First-principles data

[r2SCAN+rVV10] Ni2TaTe3 [P21/m]: D_calc = 8.28 g/cm³, energy relative to competing phases = 2 meV per atom, cohesive energy = 4.66 eV atom⁻¹, DOS at the Fermi level = 0.38 per eV per atom
[r2SCAN+D4] Li6NBr2F [Fm-3m, cubic]: D_calc = 2.85 g/cm³, energy relative to competing phases = 93 meV per atom
[DFT (r2SCAN)] YNiSi [Pnma]: D_calc = 5.73 g/cm³, energy relative to competing phases = 9 meV per atom, cohesive energy = 5.31 eV atom⁻¹, DOS at the Fermi level = 0.55 per eV per atom
[DFT (r2SCAN)] Cu3NbSe3S [R3m, rhombohedral]: D_calc = 5.18 g/cm³, energy relative to competing phases = -1 meV per atom, cohesive energy = 4.22 eV atom⁻¹
[r2SCAN+rVV10] Na2Ge3P3 [C2/m, monoclinic]: D_calc = 3.34 g/cm³, energy relative to competing phases = -18 meV per atom, cohesive energy = 3.45 eV atom⁻¹
[rev-vdW-DF2] CaSn2Ge3Te6 [Pm, monoclinic]: D_calc = 5.68 g/cm³, energy relative to competing phases = 46 meV per atom
[r2SCAN+rVV10] LiSn2As3O12 [Cmm2]: D_calc = 6.04 g/cm³, energy relative to competing phases = 99 meV per atom, cohesive energy = 4.44 eV atom⁻¹
[r2SCAN+D4] Nb2O2IBr3 [P1]: D_calc = 4.91 g/cm³, energy relative to competing phases = 5 meV per atom